Simulation summary

At the r2SCAN level, monoclinic TiCa3O5 [Cc] (spin-unpolarized) shows a ρ of 3.53 g/cm^3 and a cohesive energy of the solid of 6.09 eV per atom.

According to r²SCAN+U, monoclinic Cr2Si5O12 [C2] has a formation enthalpy of -2.80 eV per atom.

At the r²SCAN+rVV10 level, tetragonal stannic fluoride [I4/mmm] shows a computed band gap E_g of 4.20 eV.

At the r2SCAN level, rhombohedral Ta2Mg2O5 [R-3] (remark: without spin-orbit coupling) shows a computed band gap E_g of 0.00 eV.